Computed values

## rutile magnesium fluoride in P4_2/mnm, point defect V_F
r2SCAN with HSE06 band edges results
zero-phonon transition energy for hole capture by the q = 0 defect: 6.97 eV
reorganization energy for hole capture by the q = 0 defect: 2.11 eV
mean phonon energy ħω for hole capture at q = 0: 51 meV
lower bound on the HR factor for hole capture at charge 0: 41.0
classical energy barrier for hole capture by multiphonon emission at charge 0: 2.79 eV
emission peak energy for radiative hole capture in charge state 0: 4.86 eV

## Ba2MgBiSb in Cmc2_1, point defect V_Mg, in the growth that favours it most
r2SCAN+rVV10 with HSE06 band edges results
E_f(q = -1, E_F = E_VBM): 2.09 eV
E_f(q = -2, E_F = E_VBM): 2.45 eV

## Sr1.5Ca0.5SiO4 in P21/c, random alloy
HSE06 results
calculated E_gap: 6.4 eV

## zinc oxide, interstitial Ge diffusion, wurtzite, charge state +2
RPA+ on r2SCAN's orbitals results
remark: In r2SCAN a form with the displaced host atom further from the guest, or the host further rearranged, lies up to 0.3 eV below the lowest compact form; this method missed its lab check
(0 0 1) in-plane migration barrier: 0.75 eV

## Ba2RhPdIn6 in Immm, (101) surface plane, outermost layer a half-occupied layer of Pd, subsurface 2 In
r²SCAN results
E_vac − E_F: 3.7 eV

## SrCa3O4 in Pm-3m, O vacancy, site 3d at 0.5 0 0
r2SCAN with HSE06 band edges results
remark: further charges may be stable
emission FWHM at room temperature for electron capture in charge state +2: 0.55 eV

## pentavanadium trisilicide in I4/mcm, P as a dilute alloying solute
r²SCAN results
remark: it replaces Si
dissolution energy at saturation: -0.12 eV
solute relaxation volume: -2.1 Å³ per solute atom

## monoclinic LaTaO4 in P21/c, interstitial O, in the growth that favours it most
r2SCAN with HSE06 band edges results
remark: further charges may be stable
E_f(q = +4, E_F = E_VBM): -1.28 eV
E_f(q = +3, E_F = E_VBM): -0.34 eV
E_f(q = +2, E_F = E_VBM): 0.27 eV
E_f(q = +1, E_F = E_VBM): 1.17 eV
E_f(q = 0, E_F = E_VBM): 2.10 eV
E_f(q = -1, E_F = E_VBM): 4.66 eV